{"compound": "gaseous Si(CH2SiMe3)F3", "system": "name: trifluoro(trimethylsilylmethyl)silane", "method": "G0W0@ωB97X-D3(BJ)//ωB97X-D3(BJ)", "negative of the energy of occupied level 1 relative to vacuum, counted from the highest, degenerate levels grouped [eV]": 11.2, "negative of the energy of occupied level 2 relative to vacuum, counted from the highest, degenerate levels grouped [eV]": 11.4, "negative of the energy of occupied level 3 relative to vacuum, counted from the highest, degenerate levels grouped [eV]": 13.2, "negative of the energy of occupied level 4 relative to vacuum, counted from the highest, degenerate levels grouped [eV]": 13.9, "negative of the energy of occupied level 5 relative to vacuum, counted from the highest, degenerate levels grouped [eV]": 14.2, "negative of the energy of occupied level 6 relative to vacuum, counted from the highest, degenerate levels grouped [eV]": 14.5}